Formula & Case & Functional & Remark & Result \\
\hline
S vacancy with added Cl near the interface of amorphous SiO$_2$ on monolayer MoS$_2$ & 1.5 Å into the monolayer MoS2 from interface 1 & HISS & one site in one model; a nearby site is lower; a lower state of another sort isn't counted; includes a wider rearrangement of the stack; not checked against measurements & passivation energy relative to a free Cl atom (positive for binding), E$_F$ at the conduction-band edge of monolayer MoS$_2$ 2.42 eV \\
O vacancy with added Cl near the interface of amorphous HfO$_2$ on monolayer WS$_2$ & 1.1 Å into the amorphous HfO2 from interface 1 & r2SCAN+rVV10 & one site in one model; the defect moves or rebonds away from this site; a lower structure may be missing; not checked against measurements & binding energy (positive if bound) relative to a free Cl atom, Fermi level at the VBM of monolayer WS$_2$ 1.92 eV; E$_{bind}$ (free Cl atom reference, >0 = bound), E$_F$ at midgap of single-layer WS$_2$ 2.77 eV; passivation energy relative to a free Cl atom (positive for binding), E$_F$ at the conduction-band edge of monolayer WS$_2$ 3.63 eV \\
a Si dangling bond (backed by two Si and one Ge) with added Cl near the interface of HfO2/SiO2 on Si0.5Ge0.5(001) strained to Si & 0.6 Å into the Si0.5Ge0.5 from interface 1, the upper (001) face of Si0.5Ge0.5 against SiO2 & r2SCAN & one site in one model; the site was built around H, so may be tight; a lower structure may be missing; not checked against measurements & binding energy with respect to atomic Cl (positive = exothermic binding), q = 0 → 0 4.15 eV; E$_b$ vs. free Cl atom (E$_F$ = E$_V$ of Si$_{0.5}$Ge$_{0.5}$, positive when bound) 4.15 eV; energy cost of removing the bound Cl as a free atom with E$_F$ at mid-gap of Si$_{0.5}$Ge$_{0.5}$ 4.03 eV; energy cost of removing the bound Cl as a free atom with E$_F$ at the conduction band edge of Si$_{0.5}$Ge$_{0.5}$ 3.82 eV \\